Computed values

LC-ωPBE-D3(BJ)/SMD//B3LYP-D4 run on aqueous reaction HF + H16GeSi9 (SMILES [SiH2]1[SiH]2[SiH2][SiH]3[SiH2][SiH]1[SiH2][GeH]([SiH2]2)[SiH2]3) → H17FGeSi9 (SMILES [F][GeH]1[SiH2][SiH]2[SiH2][SiH]([SiH3])[SiH2][SiH]([SiH2]2)[SiH2]1), undissociated molecules at 1 mol/L in pure water, no explicit solvent (remark: checked against only a few measurements; the continuum hydrates HF too weakly) finished: free energy of reaction ΔG_r (T = 25 °C) = 21.3 kJ mol⁻¹
LC-ωPBE-D3(BJ)/SMD//B3LYP-D4 run on H2O2 + Ge(OH)(SiH3)3 → H2O + Ge(OH)(SiH3)2(OSiH3) (in water), undissociated molecules at 1 mol/L in pure water, no explicit solvent (remark: checked against only a few measurements) finished: free energy of reaction ΔG_r (T = 25 °C) = -433.0 kJ mol⁻¹
DLPNO-CCSD(T)/CBS//B3LYP-D4 plus ωB97M-V/SMD solvation run on step SiF2(NH2)(N(SiH3)2) + H2O → SiF2(OH)(NH2) + SiH3(NHSiH3) in aqueous medium, undissociated molecules at 1 mol/L in pure water, no explicit solvent (remark: checked against only a few measurements) finished: free energy of reaction ΔG_r (T = 25 °C) = -40.6 kJ mol⁻¹
LC-ωPBE-D3(BJ)/SMD//B3LYP-D4 run on reaction H3PO4 + Si(OH)(NHSiH3)3 → SiH3(NH2) + Si(OH)(NHSiH3)2(OP(O)(OH)2) in water, undissociated molecules at 1 mol/L in pure water, no explicit solvent (remark: checked against only a few measurements) finished: free energy of reaction ΔG_r (T = 25 °C) = -38.7 kJ mol⁻¹
ωB97M-V/C-PCM//B3LYP-D4 run on reaction H3PO4 + SiH(SiH3)3 → Si(SiH3)3(OP(O)(OH)2) + H2 in aqueous solution, undissociated molecules at 1 mol/L in pure water, no explicit solvent (remark: checked against only a few measurements) finished: free energy of reaction ΔG_r (T = 25 °C) = -39.3 kJ mol⁻¹
LC-ωPBE-D3(BJ)/SMD//B3LYP-D4 run on CH3C(O)OOH + Ge(SiH3)3(OSiH3) → CH3COOH + Ge(SiH3)2(OSiH3)2 (in water), undissociated molecules at 1 mol/L in pure water, no explicit solvent (remark: checked against only a few measurements) finished: free energy of reaction ΔG_r (T = 25 °C) = -435.6 kJ mol⁻¹
ωB97M-V/C-PCM//B3LYP-D4 run on reaction between HF and Sc(OH)2(NHSc(OH)2(H2O))(H2O) in water yielding Sc(OH)2(NH2)(H2O) and ScF(OH)2(H2O), undissociated molecules at 1 mol/L in pure water, no explicit solvent (remark: checked against only a few measurements) finished: free energy of reaction ΔG_r (T = 25 °C) = -108.2 kJ mol⁻¹
LC-ωPBE-D3(BJ)/SMD//B3LYP-D4 run on CH3C(O)OOH + SiH(SiH3)(OSiH3)2 → CH3COOH + SiH(OSiH3)3 (in water), undissociated molecules at 1 mol/L in pure water, no explicit solvent (remark: checked against only a few measurements) finished: free energy of reaction ΔG_r (T = 25 °C) = -544.7 kJ mol⁻¹
LC-ωPBE-D3(BJ)/SMD//B3LYP-D4 run on HF + SiH(NH2)2(NHSiH3) → SiH3(NH2) + SiHF(NH2)2 (in water), undissociated molecules at 1 mol/L in pure water, no explicit solvent (remark: checked against only a few measurements; the continuum hydrates HF too weakly) finished: free energy of reaction ΔG_r (T = 25 °C) = -79.2 kJ mol⁻¹
PBE0-D3(BJ)/SMD//B3LYP-D4 run on the aqueous reaction NH3 + Si(OH)(SiH3)3 → Si(OH)(NH2)(SiH3)2 + SiH4, undissociated molecules at 1 mol/L in pure water, no explicit solvent (remark: checked against only a few measurements) finished: free energy of reaction ΔG_r (T = 25 °C) = -41.1 kJ mol⁻¹
DLPNO-CCSD(T)/CBS//B3LYP-D4 plus ωB97M-V/SMD solvation run on HF + Si(OH)3(OHfF3) → Si(OH)4 + HfF4 (in water), undissociated molecules at 1 mol/L in pure water, no explicit solvent (remark: checked against only a few measurements; the continuum hydrates HF too weakly) finished: free energy of reaction ΔG_r (T = 25 °C) = -33.5 kJ mol⁻¹
PBE0-D3(BJ)/SMD//B3LYP-D4 run on H2O + Si(OH)3(SnH3) → Si(OH)4 + SnH4 (in water), undissociated molecules at 1 mol/L in pure water, no explicit solvent (remark: checked against only a few measurements) finished: free energy of reaction ΔG_r (T = 25 °C) = -91.9 kJ mol⁻¹
ωB97M-V/SMD//B3LYP-D4 run on reaction between HCl and Sc(OH)2(OSc(OH)2(H2O))(H2O) in water yielding ScCl(OH)2(H2O) and Sc(OH)3(H2O), undissociated molecules at 1 mol/L in pure water, no explicit solvent (remark: checked against only a few measurements) finished: free energy of reaction ΔG_r (T = 25 °C) = -35.3 kJ mol⁻¹, electronic reaction energy ΔE = -23.8 kJ mol⁻¹
ωB97M-V/SMD//B3LYP-D4 run on process HCl + Mo(O)2(OH)(OMo(O)2(OH)) → Mo(O)2Cl(OH) + Mo(O)2(OH)2 in the aqueous phase, undissociated molecules at 1 mol/L in pure water, no explicit solvent (remark: checked against only a few measurements) finished: free energy of reaction ΔG_r (T = 25 °C) = -11.8 kJ mol⁻¹, electronic reaction energy ΔE = -9.3 kJ mol⁻¹
PBE0-D3(BJ)/SMD//B3LYP-D4 run on aqueous reaction HF + H6F2O4Si4 (SMILES F[Si]1(F)O[SiH2]O[SiH2]O[SiH2]O1) → SiF3(OSiH2OSiH2OSiH2OH), undissociated molecules at 1 mol/L in pure water, no explicit solvent (remark: checked against only a few measurements; the continuum hydrates HF too weakly) finished: free energy of reaction ΔG_r (T = 25 °C) = 12.9 kJ mol⁻¹
DLPNO-CCSD(T)/CBS//B3LYP-D4 plus ωB97M-V/SMD solvation run on SiF3(SiH3) + H2O → SiF3(OH) + SiH4 (in water), undissociated molecules at 1 mol/L in pure water, no explicit solvent (remark: checked against only a few measurements) finished: free energy of reaction ΔG_r (T = 25 °C) = -119.0 kJ mol⁻¹